DFT results

## Pd4Si3Ge (Pm)
PET-MAD-S 1.6 (machine-learned potential) results
shear sound speed (polycrystalline): 2.745 km s⁻¹
Debye temperature from elastic constants: 369.8 K

## Na6ZnSe2S2 (Cmc21, No. 36)
PET-OMat-S (machine-learned potential) results
shear sound speed (polycrystalline): 2.098 km s⁻¹
Debye temperature from elastic constants: 244.1 K

## Sc4O3SeS2 (C2, No. 5)
SevenNet-l3i5 (machine-learned potential) results
shear sound speed (polycrystalline): 2.970 km s⁻¹
Debye temperature from elastic constants: 390.1 K

## TiSiO4 (Cmmm, No. 65)
PBEsol results
shear sound speed (polycrystalline): 5.934 km s⁻¹
Debye temperature from elastic constants: 939.7 K

## LaY2AlO6 (Cmc21, No. 36)
SevenNet-0 (machine-learned potential) results
shear sound speed (polycrystalline): 3.154 km s⁻¹
Debye temperature from elastic constants: 434.4 K

## Pt6Si3Ge (C2/m, No. 12)
MACE-MPA-0 (machine-learned potential) results
shear sound speed (polycrystalline): 2.038 km s⁻¹
Debye temperature from elastic constants: 273.6 K

## InGaAl2Se6 (P1, No. 1)
PBEsol results
shear sound speed (polycrystalline): 2.000 km s⁻¹
Debye temperature from elastic constants: 224.2 K

## K2TlLi3I3Br3 (Cm, No. 8)
PBEsol results
shear sound speed (polycrystalline): 1.335 km s⁻¹
Debye temperature from elastic constants: 143.3 K

## Mg2Zn2SiGeS8 (C2/m)
MACE-MPA-0 (machine-learned potential) results
shear sound speed (polycrystalline): 2.683 km s⁻¹
Debye temperature from elastic constants: 334.1 K

## Pb4HfSnSb2O13 (Cm, No. 8)
SevenNet-l3i5 (machine-learned potential) results
shear sound speed (polycrystalline): 2.808 km s⁻¹
Debye temperature from elastic constants: 379.3 K

## ZnCdHg2S3Se (Pmm2)
Stillinger-Weber (force field) results
shear sound speed (polycrystalline): 1.916 km s⁻¹
Debye temperature from elastic constants: 221.1 K

## SnSi3Ge4 (P-43m, No. 215)
PET-OMat-S (machine-learned potential) results
shear sound speed (polycrystalline): 3.181 km s⁻¹
Debye temperature from elastic constants: 364.5 K

## HfZrN2 (P4/mmm, No. 123)
PBEsol results
shear sound speed (polycrystalline): 3.955 km s⁻¹
Debye temperature from elastic constants: 577.5 K

## CuAg3SO (R3m, No. 160)
MACE-MPA-0 (machine-learned potential) results
shear sound speed (polycrystalline): 0.950 km s⁻¹
Debye temperature from elastic constants: 117.1 K

## Cd10SeSTe8 (Pm, No. 6)
Stillinger-Weber (force field) results
shear sound speed (polycrystalline): 1.947 km s⁻¹
Debye temperature from elastic constants: 203.1 K

## HfSnGe4Si2O16 (C2/m, No. 12)
MACE-MPA-0 (machine-learned potential) results
shear sound speed (polycrystalline): 4.502 km s⁻¹
Debye temperature from elastic constants: 691.8 K